Calculated properties

* TaP (tantalum phosphide) (I41md, #109), substrate-free layer, 1.83 nm thick, parallel to the (100) plane, 11 atomic layers: PBEsol on rescaled r2SCAN geometries (remark: this method missed its lab check on elements' work functions) electron work function 4.77 eV
* Cu (copper) (Fm-3m, #225), substrate-free layer, 1.07 nm thick, parallel to the (100) plane, 6 atomic layers, with 7.8 N atoms/nm² adsorbed in an ordered layer on the top face: RPBE on rescaled r2SCAN geometries (remark: this method missed its lab check on elements' work functions) WF (avg. of top and bottom faces) 4.46 eV
* Mo3Si (trimolybdenum silicide) (Pm-3n, #223), isolated [111] nanowire with a diameter of 0.59 nm, made, 16 atoms per repeat, as Mo12Si4: DFT-r2SCAN (remark: this method missed its lab check on elements' work functions; magnetic here, unlike the bulk, perhaps spuriously; counted from a Fermi level inside its gap) electron work function 3.77 eV
* Pt2Al3 (P-3m1), free-standing 0.21 nm thick (01-12) film, 3 atomic layers: PBEsol on rescaled r2SCAN geometries (remark: this method missed its lab check on elements' work functions; may not be converged in k-points) electron work function 4.77 eV
* CoSi (P213), free-standing 0.62 nm thick (110) film, 12 atomic layers, both faces Si-terminated and cut 0.58 Å above the next Co/Si layer, with 3.7 F atoms/nm² adsorbed in an ordered layer on the top face: RPBE on rescaled r2SCAN geometries (remark: this method missed its lab check on elements' work functions) WF (avg. of top and bottom faces) 5.01 eV
* TaAs (tantalum arsenide) (I41md, #109), substrate-free layer, 2.34 nm thick, parallel to the (001) plane, 16 atomic layers, unlike faces with the top one Ta-terminated: PBEsol on rescaled r2SCAN geometries (remark: this method missed its lab check on elements' work functions; the relaxation wasn't fully converged) WF (avg. of top and bottom faces) 4.64 eV
* CuAl2 (I4/mcm), free-standing 0.8 nm thick (100) film, 8 atomic layers, both faces Al-terminated and cut 1.09 Å above the next Al layer, with 3.5 N atoms/nm² adsorbed in an ordered layer on the top face: PBEsol on rescaled r2SCAN geometries (remark: this method missed its lab check on elements' work functions; partly reconstructed from the ideal cut) WF (avg. of top and bottom faces) 4.34 eV
* H-covered ZrN(100) at a coverage of 1.2 H atoms/nm², starting from the clean surface, 0.84 nm² cell: rev-vdW-DF2//r2SCAN+rVV10 φ 3.45 eV, work function change relative to the unmodified surface 0.73 eV
* Ta2Si (I4/mcm), free-standing 1.17 nm thick (101) film, 18 atomic layers, both faces Ta-terminated and cut 0.34 Å above the next Si layer: DFT-r2SCAN (remark: this method missed its lab check on elements' work functions) electron work function 3.99 eV
* Ag (silver) (Fm-3m, #225), substrate-free layer, 0.71 nm thick, parallel to the (111) plane, 3 atomic layers, with 6.9 Cl atoms/nm² adsorbed in an ordered layer on the top face: PBEsol on rescaled r2SCAN geometries (remark: this method missed its lab check on elements' work functions) WF (avg. of top and bottom faces) 5.25 eV
* Al3Hf (I4/mmm), free-standing 1.17 nm thick (112) film, D022 structure, 5 atomic layers: RPBE on rescaled r2SCAN geometries (remark: this method missed its lab check on elements' work functions) electron work function 3.91 eV
* NbSi2 (niobium disilicide) (P6222, #180), substrate-free layer, 0.78 nm thick, parallel to the (10-11) plane, 20 atomic layers, both faces Si-terminated and cut 0.67 Å above the next Si layer: DFT-r2SCAN (remark: this method missed its lab check on elements' work functions; partly reconstructed from the ideal cut) electron work function 5.03 eV